Simulation summary

We ran r²SCAN molecular dynamics on one impact of a neutral 25 eV Ar atom on clean (111) surface of aluminum (incident along the normal, aimed at a point 0.1 Å from the highest Al atom, on a line that passes 0.10 Å from Al at the top and 1.54 Å from Al 2.5 Å below the top, slab at 0 K, at the moment of the greatest force on the projectile) (remark: one trajectory, not a mean) and found that its force acting on the projectile is 41.0 eV/Å, its projectile–nearest Al distance is 1.51 Å, its projectile depth coordinate measured from the host's highest atom (positive into the solid) is -1.31 Å and its kinetic energy E_kin of the bombarding particle is 8.35 eV. We ran r²SCAN molecular dynamics on one impact of a neutral 25 eV Ar atom on bare a-Al2O3 (incident along the normal, on a line that passes 0.79 Å from O 0.6 Å below the top and 0.88 Å from Al 1.2 Å below the top, slab at 0 K, at the moment of the greatest force on the projectile) (remark: one trajectory, not a mean; a learned potential made the glass) and found that its force acting on the projectile is 28.3 eV/Å, its projectile–nearest Al distance is 1.62 Å, its projectile depth coordinate measured from the host's highest atom (positive into the solid) is -0.14 Å and its kinetic energy E_kin of the bombarding particle is 4.54 eV.